At the PBE level, C5Si3 in P3m1, No. 156 shows a density of 3.164 g/cm³, a mean distance to the nearest neighbour of 1.773 Å, a lattice constant a of 2.985 Å, a lattice constant c of 9.817 Å and a mean distance from C to its 4 nearest neighbours of 1.816 Å.
Experimentally, the (111) surface of W (Im-3m) has a work function of 4.49 eV (bcc, (111) face, mean of 11 values, field emission). According to PBEsol, a (111) slab of alpha-tungsten (22.8 Å film) has a work function of 4.3 eV.
At the PBEsol level, a (10-10) slab of MgCd5S5Se in P31m, No. 157 (18.6 Å film) shows an electron affinity of 4.5 eV.
At the HSE06 level, a (010) slab of SnGe in Imm2, No. 44 (7.2 Å film, hydrogen-capped) shows a calculated band gap of 0.7 eV.
According to r²SCAN+rVV10, Ta substituting for Nb in BiNbO4 in P2/c (1 in 4) (remark: doubtful: it includes the strain energy of another functional's geometry) has a substitution energy of -1.1 eV.
At the r2SCAN level, a (11-20) slab of Zn4CdS5 in R3m, No. 160 (7.7 Å film) shows an ionization potential of 6.3 eV.
At the PBE level, a (11-20) slab of Al3GaAsSb3 in R3m, No. 160 (6.5 Å film) shows a surface energy of 0.5 J/m².
According to GLLB-SC, a sheet of MgCd2Cl6 in P-31m (2 layers) (remark: doubtful) has a hole mass (harmonic mean over directions) of 1.482 m_e.
At the PBE+D3 level, a (10-11) slab of tin triphosphide in R-3m, No. 166 (10.9 Å film) (remark: doubtful: it includes the strain energy of another functional's geometry) shows a surface energy of 0.6 J/m².
At the r²SCAN+D3(BJ) level, C substituting for N (site 2 of 6) in GaAlN2 in Cm (1 in 12) (remark: doubtful: the moment doesn't fit the electron count, so bands are partly filled on this k-mesh) shows a net spin moment of the cell of 0.588 μB and a largest spin moment on one atom of 0.158 μB.
According to PBEsol, a (010) slab of AlGa2As2Sb in Imm2, No. 44 (10.3 Å film) has a surface energy of 0.6 J/m².
According to PET-OMat-S (machine-learned potential), Ge5C3 in P-43m, No. 215 has a shear modulus (Hill average) of 89.00 GPa, a Young's modulus (Hill average) of 215.8 GPa, an elastic constant C11 of 215.0 GPa, an elastic constant C12 of 80.24 GPa, an elastic constant C44 of 107.2 GPa and a highest zone-centre vibration of the computed cell of 596.1 cm⁻¹.
At the PBE level, the Te_{Cl} defect in vacancy-ordered double perovskite cesium hafnium chloride (1 in 24) shows a net spin moment of the cell of 1 μB and a largest spin moment on one atom of 0.426 μB.
At the PBE level, a neutral Si interstitial in Ni2Si in Fm-3m (24-atom cell, Ni-rich) shows a formation energy of 1.1 eV.
According to PBEsol, Au3CdP6 in C2, No. 5 has a mean distance from Au to its 2 nearest neighbours of 2.351 Å and a mean distance from Cd to its 2 nearest neighbours of 2.495 Å.
At the PBE level, a (110) slab of beta1-ZnNi (7.7 Å film) shows a mean distance to the nearest neighbour of 2.489 Å, a distance between the film's outermost nuclei of 5.930 Å and a shortest distance between two atoms of 2.448 Å.
Experimentally, ZnO (phase not stated) has a band gap of 3.35 eV (bulk literature value). At the r²SCAN+D3(BJ) level, rock-salt ZnO in Fm-3m shows a calculated band gap of 1.4 eV.
At the revPBE level, a (110) film of NiAl (about 8 Å thick, with Ga for the outermost Al) shows a density of states within about 0.2 eV of the Fermi level of 0.526 states/eV per atom.
According to PBE, the (001) surface of orthorhombic BaF2 in Pnma (16.0 Å film) has an electron affinity of 0.9 eV.
According to HSE06@PBE, the (11-20) surface of CdZnS2 in R3m (7.9 Å film) has an ionization potential of 6.8 eV.
Measurements on Ta2O5 (phase not stated) find a band gap of 3.85 eV (crystalline). According to HSE06@PBE, tantalum pentoxide in Cmmm, No. 65 has a calculated widest gap near the Fermi level of 3.977 eV and a calculated gap between filled and empty levels of 3.977 eV.
At the PBEsol level, the (001) surface of SnGe3 in C2/m (14.3 Å film, hydrogen-capped) shows a work function of 4.2 eV.
According to HSE06@PBE, cadmium hafnate in R3c, No. 161 has a calculated band gap of 4.0 eV.
At the LDA level, a neutral S-on-Se antisite in a sheet of HfSSe (36-atom cell) shows an ionization potential of 6.1 eV.